Si (silicon), substitutional germanium paired with a native silicon interstitial, charge +1, spin 1/2, about Cs symmetry, nucleus: Si with 4 Si at 2.35 to 2.46 Å and 1 Ge at 2.43 Å, 2.42 Å from the atom with the most spin; r2SCAN on HSE06 geometries (remark: this charge is never the stable one; the isotropic part lacks core polarization); ²⁹Si isotropic hyperfine coupling constant -45.0 MHz; ²⁹Si dipolar hyperfine coupling T (A∥ = a$_{iso}$ + 2T) -2.13 MHz
gaseous RuO2⁺, doublet, cation of: ruthenium dioxide; ωB97M-V//ωB97X-D3(BJ); electronic energy difference E(quartet) − E(doublet) 0.53 eV
clean W(110), (diisopropylamino)silane adsorbed on a full inhibitor layer of butanethiol (bound by BuSH → C4H9* + S* + ½ H2; 2.7 per nm²), 1.48 nm² cell; r2SCAN+rVV10 (remark: the inhibitors move aside, over an unknown barrier); shortest distance from the molecule's H to the surface's W 1.77 angstrom; shortest distance from the molecule's Si to the surface's W 2.46 angstrom; height of the precursor's Si relative to the undisturbed layer's topmost non-H atom -2.6 angstrom; adsorbate net charge from Bader analysis -0.65 e
zinc-blende BP (space group F-43m), S on P's site, charge +1, no free-carrier scattering, 1e20 defects/cm³; PBEsol (partly with r2SCAN force constants) + T-matrix and Boltzmann transport (remark: the same calculation in r2SCAN missed its lab check on dopants that give free carriers); average defect scattering rate of 1.5 THz phonons from the force-constant difference alone 0.0017 ns⁻¹; average defect scattering rate of 2 THz phonons from the force-constant difference alone 0.0054 ns⁻¹; average defect scattering rate of 3 THz phonons from the force-constant difference alone 0.027 ns⁻¹; average defect scattering rate of 4 THz phonons from the force-constant difference alone 0.084 ns⁻¹; average defect scattering rate of 6 THz phonons from the force-constant difference alone 0.64 ns⁻¹; average defect scattering rate of 8 THz phonons from the force-constant difference alone 2.6 ns⁻¹
amorphous SiBCN with 8 at.% H (Si$_{28}$B$_{24}$N$_{54}$C$_{8}$H$_{10}$ model), reaction B-N + H2O → B-OH + H-N of one molecule with one B-N bond, at one 1.44 Å bond picked for a low product, with the attacked B bonded to 2 N and 1 C, and the leaving N to 1 H and 2 B at angles of 104° and 114° to the bond; r2SCAN+rVV10 (remark: this method missed its lab check on reaction energies; the glass is a bond-switching model; this glass's gap and easiest reactions may be those of defects); overall reaction energy from the free gas molecule and guest-free glass to the product (negative if downhill) -2.35 eV
GaN (gallium(III) nitride), sodium-on-gallium substitution, charge -2, no free-carrier scattering, 1e20 defects/cm³; PBEsol (partly with r2SCAN force constants) + T-matrix and Boltzmann transport (remark: the same calculation in r2SCAN missed its lab check on dopants that give free carriers); average phonon-defect scattering rate at 1 THz due to the mass difference only 0.021 ns⁻¹; average phonon-defect scattering rate at 1.5 THz due to the mass difference only 0.10 ns⁻¹; average phonon-defect scattering rate at 2 THz due to the mass difference only 0.32 ns⁻¹; average phonon-defect scattering rate at 3 THz due to the mass difference only 1.6 ns⁻¹; average phonon-defect scattering rate at 4 THz due to the mass difference only 5.8 ns⁻¹; average phonon-defect scattering rate at 6 THz due to the mass difference only 41 ns⁻¹
gaseous TeHCl; PBE0-D3(BJ); permanent dipole moment 1.75 D; energy of the highest-lying occupied molecular orbital -6.65 eV; theoretical HOMO/LUMO gap, ΔE$_{H}$-L 4.06 eV; zero-point vibrational energy 19.1 kJ/mol; S⦵(298 K) 273 J/(mol K); harmonic frequency of the strongest IR band 2141 1/cm
Ir (iridium) (space group Fm$\bar{3}$m), C–vacancy complex, C next to 5 Ir, including the vacancy's formation, C taken from CH4 with release of H2; PBEsol on rescaled r2SCAN geometries (remark: not checked against measurements); solution energy without ZPE correction 4.70 eV; energy of solution corrected for zero-point vibrations using r2SCAN frequencies 4.16 eV
two-atom system of uncharged Fe and Xe in free space, lowest electronic state found; scalar-relativistic r2SCAN; HOMO level at 1.3 Å separation -4.70 eV; HOMO level at 1.4 Å separation -4.18 eV; HOMO level at 1.5 Å separation -3.83 eV; HOMO level at 1.6 Å separation -3.56 eV; HOMO level at 1.8 Å separation -3.16 eV; HOMO level at 2 Å separation -3.52 eV
4H-SiC (space group P63mc), interstitial Ni, in its lowest form at each charge; HSE (remark: not checked against measurements); thermodynamic transition level ε(+2/+1) relative to the valence band maximum at a hydrostatic volumetric strain of -1.5% 0.415 eV; thermodynamic transition level ε(+2/+1) relative to the valence band maximum at a hydrostatic volumetric strain of +1.5% 0.331 eV; thermodynamic transition level ε(+2/+1) relative to the valence band maximum under -2% biaxial strain in the (001) plane 0.311 eV; thermodynamic transition level ε(+2/+1) relative to the valence band maximum under +2% biaxial strain in the (001) plane 0.238 eV; ε(+2/+1) − E$_{VBM}$ for the lowest-energy orientation under [100] uniaxial stress at -1% strain 0.300 eV; ε(+2/+1) − E$_{VBM}$ for the lowest-energy orientation under [100] uniaxial stress at +1% strain 0.325 eV
carbon solute at the Σ11[1$\bar{1}$0](113) symmetrical tilt grain boundary in face-centered cubic rhodium, one solute atom per 0.84 nm²; RPBE (remark: only its sign in r2SCAN was checked against measurements); effect of solute on work of separation, per solute atom, Rice-Wang (positive = cohesion-enhancing, negative = embrittling), ground-state solute site on either fracture surface -0.75 eV
amorphous Ga-Zn-O with Ga:Zn = 5:1, Zn atom (neighbours O at 2.02, 2.14, 2.19 and 2.29 Å; H at 1.64 Å; nearest metal Ga at 2.91 Å; 1.64 Å from the defect) at an O vacancy holding one H (charge -1; as H on metal; the missing O was bonded to 2 Ga and 1 Zn; nearest metals Ga at 1.2 Å, Ga at 1.8 Å, Zn at 2.5 Å, Ga at 3.3 Å and Ga at 3.3 Å); r²SCAN (remark: such values missed their lab check; a learned potential made the glass; metals trap two of the electrons, and in HSE06 such forms are almost never as stable as charge +1); ⁶⁷Zn NMR quadrupolar coupling parameter C_Q 28.6 MHz; quadrupolar asymmetry parameter η$_{Q}$ 0.10
clean Mo(110), surface Mo atom (bonded to 10 Mo, and to N of the adsorbate; 0.1 Å above the adsorbate-free surface's top heavy atom; one of 2 alike) beside the adsorbed product of the step SiMe3(NMe2) → SiMe3* + NMe2*, coverage 0.89 per nm²; r2SCAN+rVV10 (remark: the product may have lower forms); shortest Mo–Mo bond 2.65 angstrom; Mo-Mo bond length (max) 3.22 angstrom; d(Mo–N_ads) 2.21 angstrom
amorphous SiO$_{2}$ with 4.1 OH/nm², MoCl5 adsorbed on a full inhibitor layer of phenylphosphonic acid (bound by PhPO3H2 + OH* → PC6H6O3* + H2O; 3.4 per nm²), 1.45 nm² cell, gas at 10 Pa; transition-state theory on r2SCAN+rVV10 (remark: not checked against measurements; one patch of a glass that a learned potential made; the slab has a lower form; with estimated vibrations); common logarithm of the fraction of sites occupied by the intact molecule at equilibrium at 400 °C, disregarding reactions -8.9
near-interface Si vacancy in a pseudomorphic Si$_{0.5}$Ge$_{0.5}$/Si(001) heterostructure, 0.7 Å into the Si0.5Ge0.5 from interface 1, at a site bonded to 2 Ge + 2 Si; TASK (remark: one site in one model; shallow levels aren't counted); equilibrium trap charge state with the Fermi level at E$_{v}$ of Si$_{0.5}$Ge$_{0.5}$ 0.00 e; q(E$_{F}$ = E$_{CBM}$), Si$_{0.5}$Ge$_{0.5}$ -2 e
the gas-phase reaction TiCl4 + C6H5OH → Ti(OC6H5)Cl3 + HCl, second reactant: a molecular model of a phenolic hydroxyl; surface modeled: an oxidised carbon mask, or a resist; ωB97M-V//ωB97X-D3(BJ) (remark: not checked against measurements); enthalpy of the singlet transition state relative to the separated reactants at 298 K 32.5 kJ/mol
a 6-atom Nb cluster on Ru(0001), lowest form found, unreacted with the surface; GGA-PBEsol (remark: the same calculation in r2SCAN+rVV10 missed its lab check; a larger cell may hold a lower, longer shape; the program warned about an electronic state); energy released per atom on forming the adsorbed cluster from free gas-phase atoms (positive if exothermic) 7.52 eV
clean, dimerized Si$_{0.5}$Ge$_{0.5}$(100) with p(2x2) dimer buckling; r2SCAN ΔSCF on r2SCAN+rVV10 geometries (remark: one random arrangement of the alloy; a 3p hole stands in for the 3d one); Ge 3d5/2 core-level binding energy of an interior atom about 4 Å below the surface (relative to vacuum, calibrated against one experimental peak) 33.92 eV
amorphous HfO2 with 6.7 OH per nm², reaction OH* + tBuCOOH → O2CtBu* + H2O (tBuCOOH = pivalic acid), 1.19 nm² cell, gas at 10 Pa; transition-state theory on HSE06-D3(BJ)//r2SCAN+rVV10 (remark: r2SCAN+rVV10 missed its lab check on sticking probabilities; an upper limit; no saddle was found; one patch of a glass that a learned potential made; with estimated vibrations); decadic logarithm of the reaction probability per incident molecule at 250 °C 0.0
HF on GaAs(100) (2×2) with As dimers each bearing a single H, coverage 0.78 per nm², intact; ωB97M-V//r2SCAN+rVV10 (remark: not checked against measurements); adsorption energy (negative if bound) -0.29 eV
reaction Al(CH3CH(CH3)O)(N(CH3)2)2* → Al(N(CH3)2)2* + CH3CH(CH3)O* on Al-terminated γ-TiAl(110); harmonic transition-state theory on rev-vdW-DF2 (remark: this method missed its lab check on barriers); log10 k$_{f}$(200 °C) in s⁻¹ 6.0; log10 k$_{f}$(300 °C) in s⁻¹ 7.4; log10 k$_{f}$(400 °C) in s⁻¹ 8.3; log10 k$_{b}$ (s⁻¹ per site, unit coverages) at 300 °C 6.2; base-10 logarithm of the reactive sticking coefficient at 300 °C 0.0
splitting of adsorbed cyclo[CH(SiH$_{3}$)CHCHCHCH] into adsorbed Cp and adsorbed SiH$_{3}$ on the Ni/Si-terminated (111) facet of NiSi; harmonic transition-state theory on rev-vdW-DF2 (remark: this method missed its lab check on barriers; a much lower path may exist; the saddle is mainly another motion than the bond's breaking); log10 k$_{f}$(200 °C) in s⁻¹ -2.7; log10 k$_{f}$(300 °C) in s⁻¹ 0.0; log10 k$_{f}$(400 °C) in s⁻¹ 2.0; log10 k$_{b}$ (s⁻¹ per site, unit coverages) at 300 °C -7.8; base-10 logarithm of the reactive sticking coefficient at 300 °C -3.6
pristine α-Al$_{2}$O$_{3}$(0001), I atom (bonded to Hf) of intact adsorbed HfI4, coverage 0.73 per nm²; PBEsol ΔSCF on r2SCAN+rVV10 geometries (remark: its lab check passed, but had no case like this; at best metastable, as a reacted form is lower); I 3d5/2 core-electron binding energy (CEBE) from the adsorbate-free substrate's vacuum level on a scale anchored to one measured line 623.95 eV
MgO (magnesia), magnesium vacancy paired with an oxygen vacancy, in its lowest form at each charge; r²SCAN (remark: not checked against measurements); lowest eigenvalue of the elastic dipole tensor in charge state 0 (positive for lattice expansion) 0.4 eV; intermediate principal elastic dipole component, charge 0 (sign convention: positive = expansive) 5.8 eV; maximum eigenvalue of the elastic dipole tensor P$_{ij}$ for q = 0 (positive = expansive) 5.8 eV
ThCr2Si2-type SrPd2Sb2 (space group I4/mmm), r2SCAN structure; r2SCAN with spin–orbit coupling + Boltzmann transport with a constant mean free path (remark: the same calculation in r2SCAN missed its lab check); n$_{H}$(295 K) from the magnitude of the mean Hall coefficient 12.8 ×10²² cm⁻³; μ$_{Hall}$/ℓ (T = 295 K, MFP ℓ in nm) 0.311 cm² V⁻¹ s⁻¹
pseudomorphic W on Zr(0001); r2SCAN+rVV10 (remark: this method missed its lab check on wetting; the slab's magnetism may be an artefact); per-atom energy of deposited monolayer 1 relative to the unstrained bulk metal (negative if the film wets the substrate) 1.98 eV; formation energy per atom of monolayer 2 relative to the unstrained bulk metal 0.22 eV; formation energy per atom of monolayer 3 relative to the unstrained bulk metal 1.11 eV; change in surface free energy from the first ML at 0 K, with the metal chemical potential set to the bulk metal 3.51 J m-2; E$_{b}$(1 ML) = (E$_{slab}$ + N E$_{atom}$ − E$_{ML}$/slab)/N 6.37 eV; energy per atom for the first ML to go subsurface, under the outermost substrate layer -1.16 eV
amorphous In-Zn oxide (In:Zn = 1:2), O atom (bonded to 2 In and 2 Zn; 3.66 Å from the defect) at interstitial H (charge +1; as a hydroxyl; nearest metals Zn at 2.4 Å, Zn at 2.6 Å, Zn at 2.6 Å, Zn at 2.6 Å and Zn at 2.7 Å); r²SCAN (remark: not checked against measurements; a learned potential made the glass; the structure isn't a minimum in HSE06; without the cell's charged background, about 0.2 eV higher per unit of positive charge; with the core hole its sign may differ); O 1s BE shift (initial state only) vs. mean O BE of the defect-free film -0.01 eV; initial-state chemical shift of the O 1s XPS binding energy from the same atom's defect-free value -0.11 eV
tetragonal (P42/nmc) HfO$_{2}$ co-doped with 12.5 at.% Ga and 12.5 at.% Nb (cation basis), stress-free, one quasi-random Hf24Ga4Nb4O64 cell; GGA-PBEsol (remark: the same calculation in r2SCAN+rVV10 missed its lab check; the tetragonal cell is distorted, and is tetragonal only on average; the cell is held, and may deform if free; linear only in small fields); ε$_{r}$^S (static, mean) 49.4; smallest principal component of the clamped static dielectric tensor 20.2; intermediate principal value of the clamped static dielectric tensor 60.9; highest principal static k value at fixed strain 67.1
amorphous InGaZnO4 (cooled at 270 K/ps), O atom (bonded to 3 In and 1 Zn at 2.09 to 2.19 Å), defect-free, quenched sample 7; LAK on r2SCAN geometries (remark: such values missed their lab check; a learned potential made the glass); ¹⁷O quadrupolar coupling constant C_Q 1.27 MHz
interstitial O in amorphous In2O3, at a site where it rests at charge 0 as a peroxide ion, with O bonded to In at 2.15 Å, In at 2.40 Å, and O bonded to In at 2.20 Å, In at 2.23 Å, In at 2.26 Å; HSE06 (relaxed in HSE06) (remark: a learned potential made the glass; not checked against measurements, and a related check on crystals missed; one site in one model); effective Hubbard correlation energy U of the defect -1.03 eV
two-atom system of uncharged Fe and Ni in free space, lowest electronic state found, relative to the separate atoms; scalar-relativistic ωB97M-V (remark: not checked against measurements); interaction energy at a separation of 2 Å -0.424 eV
amorphous multicomponent oxide with In, Ga and Zn cations in a mole ratio of 2:1:1, Ga atom (bonded to 4 O; 2.43 Å from the defect) at interstitial H (charge -1; as a hydroxyl; nearest metals Ga at 2.4 Å, In at 2.5 Å, In at 2.6 Å, Zn at 2.7 Å and In at 3.0 Å); r²SCAN (remark: not checked against measurements; a learned potential made the glass; it may ionize in a larger cell; metals trap two of the electrons, and in HSE06 such forms are almost never as stable as charge +1; without the cell's charged background, about 0.2 eV higher per unit of positive charge; with the core hole its sign may differ); Ga 1s BE shift (initial state only) vs. mean Ga BE of the defect-free film -0.15 eV; initial-state chemical shift of the Ga 1s XPS binding energy from the same atom's defect-free value 0.01 eV